Calculations on the reaction Zr* + 4 F* + 3 CH3OH(g) → Zr vacancy + ZrF(OCH3)3(g) + 3 HF(g) at a top Zr atom (originally bonded to 6 F) on β-ZrF4(100) (1.54 nm² cell) with HSE06-D3(BJ)//r²SCAN+rVV10 (remark: r2SCAN+rVV10 missed its lab check on which materials etch) yield a total reaction energy per atom removed of 4.30 eV.
With RPBE//r²SCAN+rVV10, we obtain for the etch reaction HfF4(s) + H(Me2amd)(g) → HfF3(Me2amd)(g) + HF(g) (Me2amd = N,N'-dimethylacetamidinate) of bulk HfF4 [C2/c] (remark: only r2SCAN+rVV10 has a lab check's verdict) a total reaction energy per atom removed of 0.94 eV.
Calculations on the reaction Al* + 3 F* + 2 CH3OH(g) → Al vacancy + AlF(OCH3)2(g) + 2 HF(g) at a top Al atom (originally bonded to 2 O and 2 F) on amorphous Al2O3 with 7.2 F/nm² (cell area 1.11 nm²) with HSE06-D3(BJ)//r²SCAN+rVV10 (remark: r2SCAN+rVV10 missed its lab check on which materials etch; one patch of a glass that a learned potential made; the surface is metastable, as it has a lower form) yield a total reaction energy per atom removed of 4.16 eV.
With r²SCAN+rVV10, we obtain for the etch reaction HfO2(s) + 4 Htfac(g) → Hf(tfac)4(g) + 2 H2O(g) (tfac = trifluoroacetylacetonate) of periodic bulk crystal of HfO2 [P21/c] a total reaction energy per atom removed of -0.33 eV.
With rev-vdW-DF2//r²SCAN+rVV10, we obtain for the reaction Al* + 3 F* + 2 Al(CH3)3(g) → Al vacancy + 3 AlF(CH3)2(g) at a top Al atom (originally bonded to 5 F) on amorphous AlF3 (1.39 nm² cell) (remark: r2SCAN+rVV10 missed its lab check on which materials etch; one site of one small amorphous model) a total reaction energy per atom removed of 3.11 eV.
Calculations on the reaction Zn* + 2 F* + Zn(C2H5)2(g) → Zn vacancy + 2 ZnF(C2H5)(g) at a top Zn atom (originally bonded to 4 F and 1 O) on surface-fluorinated wurtzite ZnO(10-10), θ(F) = 11.9 nm⁻² (cell area 1.34 nm²) with RPBE//r²SCAN+rVV10 (remark: r2SCAN+rVV10 missed its lab check on which materials etch; the surface is metastable, as it has a lower form) yield a total reaction energy per atom removed of 0.80 eV.
With RPBE//r²SCAN+rVV10, we obtain for the etch reaction 1/2 In2O3(s) + 3 HCl(g) + 2 CH3CN(g) → InCl3(CH3CN)2(g) + 1.5 H2O(g) of periodic bulk crystal of In2O3 [Ia-3] (remark: only r2SCAN+rVV10 has a lab check's verdict) a total reaction energy per atom removed of -2.02 eV.
With rev-vdW-DF2//r²SCAN+rVV10, we obtain for the reaction Ga* + 3 F* + 2 Sn(acac)2(g) → GaF(acac)2(g) + 2 SnF(acac)(g) at the added Ga atom (originally bonded to 6 F) on GaF3(01-12) with one added GaF3 unit (2.01 nm² cell) (remark: r2SCAN+rVV10 missed its lab check on which materials etch) a total reaction energy per atom removed of 0.79 eV.
With ωB97M-V//r²SCAN+rVV10, we obtain for the reaction Hf* + 4 Cl* + Hhfac(g) → Hf vacancy + HfCl3(hfac)(g) + HCl(g) at a top Hf atom (originally bonded to 4 O and 3 Cl) on chlorine-terminated m-HfO2(-111) with a Cl surface density of 9.2 nm⁻² (cell area 1.31 nm²) (remark: r2SCAN+rVV10 missed its lab check on which materials etch; includes the strain of a crowded layer; may include a rearrangement of the surface) a total reaction energy per atom removed of 1.49 eV.
With rev-vdW-DF2//r²SCAN+rVV10, we obtain for the etch reaction Ir(s) + Hacac(g) → Ir(acac)(g) + 0.5 H2(g) of Ir (bulk) [Fm-3m] (remark: only r2SCAN+rVV10 has a lab check's verdict) a total reaction energy per atom removed of 5.53 eV.
With r²SCAN+rVV10, we obtain for the etch reaction SnF4(s) + CH3OH(g) → SnF3(OCH3)(g) + HF(g) of periodic bulk crystal of SnF4 [I4/mmm] a total reaction energy per atom removed of 2.35 eV.
Calculations on the reaction Co* + 2 Cl* + HBr(g) → Co vacancy + CoClBr(g) + HCl(g) at a top Co atom (originally bonded to 5 Cl) on (10-14) CoCl2 surface (cell area 1.49 nm²) with RPBE//r²SCAN+rVV10 (remark: r2SCAN+rVV10 missed its lab check on which materials etch) yield a total reaction energy per atom removed of 0.74 eV.